Calculated properties

Formula, Space group, System, Functional, Remark, Result
hafnium zirconium germanide (Hf3Zr2Ge3), P63/mcm, -, optB86b-vdW, -, electronic DOS in a window of about ±0.4 eV centered on the Fermi energy 0.524 states/eV per atom
TiNb3C3, R3m, "neutral Ti vacancy, 28-atom cell", HSE06, -, electronic DOS in a window of about ±0.4 eV centered on the Fermi energy 0.379 states/eV per atom
Cu4In3Sn3Bi2 intermetallic, Cm, -, HSEsol, -, electronic DOS in a window of about ±0.4 eV centered on the Fermi energy 0.323 states/eV per atom
Mo5RuAl2, P-4m2, "neutral C interstitial, 32-atom cell", HSE06, -, electronic DOS in a window of about ±0.4 eV centered on the Fermi energy 0.454 states/eV per atom
Cu2ZnGeS2Te2, Fmm2, "point defect Si_{Ge}, 1 in 4", r2SCAN+D3(BJ), -, electronic DOS in a window of about ±0.4 eV centered on the Fermi energy 0.097 states/eV per atom
V3MnGa2C2, P3m1, "Pb substituting for Ga (next to 6 Ga and 6 V), 25% Pb", BEEF-vdW, -, electronic DOS in a window of about ±0.4 eV centered on the Fermi energy 0.702 states/eV per atom; spin polarization P close to the Fermi level 3.07 %; total spin moment ms of the cell 3.601 μ_B; maximum local spin moment 1.873 μ_B
CoAl3 intermetallic, Cmcm, "point defect v_{Al} (q = 0) (13-fold site), 24-atom cell", PBEsol, -, electronic DOS in a window of about ±0.4 eV centered on the Fermi energy 0.432 states/eV per atom
palladium selenide (Pd5Se4), P21/c, -, HSE06, -, electronic DOS in a window of about ±0.4 eV centered on the Fermi energy 0.346 states/eV per atom
RhPtGe, F-43m, "Pd substituting for Rh, 1 in 8", PBEsol, -, electronic DOS in a window of about ±0.4 eV centered on the Fermi energy 0.318 states/eV per atom
CaGe2P2, R-3m, -, v2-sregTM, -, electronic DOS in a window of about ±0.4 eV centered on the Fermi energy 0.111 states/eV per atom
titanium tantalum tungsten nitride (Ti2TaW3N6), Pmm2, "point defect Ta_{W} (q = 0) (site 2 of 2), 24-atom cell", SCAN+rVV10, -, electronic DOS in a window of about ±0.4 eV centered on the Fermi energy 0.116 states/eV per atom
Mg3AuAg2 intermetallic, P-3m1, "point defect v_{Ag} (q = 0) (site 1 of 3), 36-atom cell", MS-B86bl, doubtful, electronic DOS in a window of about ±0.4 eV centered on the Fermi energy 0.272 states/eV per atom
tungsten diarsenide, C2/m, "point defect Ta_{W}, 25% Ta", r2SCAN, -, electronic DOS in a window of about ±0.4 eV centered on the Fermi energy 0.415 states/eV per atom
technetium tribromide, Pmmn, "point defect W_{Tc}, 12.5% W", optPBE-vdW, -, electronic DOS in a window of about ±0.4 eV centered on the Fermi energy 0.901 states/eV per atom
V5B2Ge, I4/mcm, "neutral B interstitial, 32-atom cell", r2SCAN, -, electronic DOS in a window of about ±0.4 eV centered on the Fermi energy 0.395 states/eV per atom
titanium lead oxide (Ti6Pb2O), P-3m1, -, LDA, -, electronic DOS in a window of about ±0.4 eV centered on the Fermi energy 1.098 states/eV per atom
AlB2-type zirconium diboride, P6/mmm, "point defect Rh_{Zr}, 1 in 8", PBEsol, -, electronic DOS in a window of about ±0.4 eV centered on the Fermi energy 0.225 states/eV per atom
Ti5Sn3 intermetallic, P63/mcm, "point defect Si_{Ti} (8-fold site), 1 in 20", HSE06, -, electronic DOS in a window of about ±0.4 eV centered on the Fermi energy 0.513 states/eV per atom
Cu2CdSnSe2Te2, Fmm2, -, vdW-DF2, "doubtful: the average over energy may be far from the value at the Fermi level itself, and can even change the other way", electronic DOS in a window of about ±0.4 eV centered on the Fermi energy 0.169 states/eV per atom
HfTaS2Se2, P3m1, "point defect Cl_{S} (next to 3 Hf), 1 in 8", optB88-vdW, -, electronic DOS in a window of about ±0.4 eV centered on the Fermi energy 0.425 states/eV per atom
titanium platinum oxide (Ti3PtO), I4/mcm, -, HSE06, -, electronic DOS in a window of about ±0.4 eV centered on the Fermi energy 0.682 states/eV per atom; C11 206.7 GPa; C12 270.1 GPa; C13 165.3 GPa; C33 285.8 GPa; C44 -15.53 GPa
YSnSe2O, P4/nmm, "point defect Se_{Sn} (q = 0), 30-atom cell", r2SCAN+D3(BJ)+SOC, doubtful, electronic DOS in a window of about ±0.4 eV centered on the Fermi energy 0.176 states/eV per atom
hafnium copper silicide (HfCu2Si2), I4/mmm, -, AM05, -, electronic DOS in a window of about ±0.4 eV centered on the Fermi energy 0.273 states/eV per atom
Nb2Mo6CN7, P3m1, "point defect P_{N} (site 6 of 7), 3.57% P", r2SCAN, "doubtful: the cells may differ in a second way, such as a distortion that only some of them made, so their differences needn't come from the stated change", electronic DOS in a window of about ±0.4 eV centered on the Fermi energy 0.300 states/eV per atom
TiMn2Al intermetallic, P4/mmm, "point defect v_{Ti} (q = 0), 32-atom cell", r2SCAN, doubtful, electronic DOS in a window of about ±0.4 eV centered on the Fermi energy 0.629 states/eV per atom; spin polarization P close to the Fermi level -35.07 %; total spin moment ms of the cell 31.23 μ_B; maximum local spin moment 3.024 μ_B
titanium rhodium phosphide (TiRhP), P31m, "point defect Se_{P} (next to 6 Rh and 3 Ti), 1 in 9", LDA, -, electronic DOS in a window of about ±0.4 eV centered on the Fermi energy 0.672 states/eV per atom
Fe2NiAl3 intermetallic, P4/mmm, "point defect Pb_{Al} (next to 6 Al and 8 Fe), 1 in 12", LDA, -, electronic DOS in a window of about ±0.4 eV centered on the Fermi energy 0.888 states/eV per atom; maximum local spin moment 0.000 μ_B
scandium bismuth oxide (Sc2BiO2), I4/mmm, -, r2SCAN+SOC, -, electronic DOS in a window of about ±0.4 eV centered on the Fermi energy 0.125 states/eV per atom
AlB2-type vanadium diboride, -, "point defect W_{V}, 25% W", LAK, -, electronic DOS in a window of about ±0.4 eV centered on the Fermi energy 0.394 states/eV per atom
Y2Co2Ga intermetallic, P4/mbm, "point defect Ga_{Co} (q = 0), 30-atom cell", r2SCAN, -, electronic DOS in a window of about ±0.4 eV centered on the Fermi energy 0.762 states/eV per atom; spin polarization P close to the Fermi level -28.70 %; total spin moment ms of the cell 9.969 μ_B; maximum local spin moment 1.438 μ_B
In4NAs3, Amm2, "point defect v_{As} (q = 0) (site 2 of 2), 32-atom cell", r2SCAN+D4, -, electronic DOS in a window of about ±0.4 eV centered on the Fermi energy 0.097 states/eV per atom
Hf2TiS2Se4, P-3m1, "point defect v_{S} (q = 0), 36-atom cell", r2SCAN+D3(BJ), "doubtful: the average over energy may be far from the value at the Fermi level itself, and can even change the other way", electronic DOS in a window of about ±0.4 eV centered on the Fermi energy 0.300 states/eV per atom